Computed values

r2SCAN molecular dynamics gives the recoil ejection of Zr from the surface of monoclinic ZrO2(001) fluorinated with 7.5 bridging F/nm² (kick along the outward normal to Zr, 4 Zr-O and 2 Zr-F bonds to the surface, 1.14 Å below the highest atom, 1.07 nm² cell at 0 K) (remark: not checked against measurements; may be off, as the trajectory didn't conserve energy well; the free atom's calculated spin isn't the real one's; it passes close to another atom; from the kinematics of one elastic head-on hit from behind, so not a sputtering threshold) a minimum He ion energy to give the threshold recoil of 84.3 eV, a minimum Ne ion energy to give the threshold recoil of 22.9 eV, a minimum Ar ion energy to give the threshold recoil of 16.0 eV, a minimum Kr ion energy to give the threshold recoil of 13.6 eV, a minimum Xe ion energy to give the threshold recoil of 14.0 eV and a minimum electron energy to give the threshold recoil of 404 keV. r2SCAN molecular dynamics gives the recoil ejection of F from the surface of rearranged form of fluorinated wurtzite ZnO(10-10), with F (PKA: F with 3 F–Zn bonds to the surface, depth from topmost atom: 1.93 Å, direction: outward normal, cell: 1.34 nm², temperature: 0 K) (remark: not checked against measurements; from the kinematics of one elastic head-on hit from behind, so not a sputtering threshold) a minimum He ion energy to give the threshold recoil of 12.3 eV, a minimum Ne ion energy to give the threshold recoil of 7.06 eV, a minimum Ar ion energy to give the threshold recoil of 8.07 eV, a minimum Kr ion energy to give the threshold recoil of 11.7 eV, a minimum Xe ion energy to give the threshold recoil of 16.0 eV and a minimum electron energy to give the threshold recoil of 57.8 keV. r2SCAN molecular dynamics gives the recoil ejection of H from the surface of initially bare α-quartz SiO2(0001), closed by siloxane bridges, then modified (added HCl: 3.5 per nm²) (kick along the outward normal to the H atom, which has 1 H-O bond to the surface and is outermost, 1.44 nm² cell at 0 K) (remark: not checked against measurements; from the kinematics of one elastic head-on hit from behind, so not a sputtering threshold) a minimum He ion energy to give the threshold recoil of 8.95 eV, a minimum Ne ion energy to give the threshold recoil of 31.7 eV, a minimum Ar ion energy to give the threshold recoil of 59.9 eV, a minimum Kr ion energy to give the threshold recoil of 122 eV, a minimum Xe ion energy to give the threshold recoil of 190 eV and a minimum electron energy to give the threshold recoil of 2.64 keV.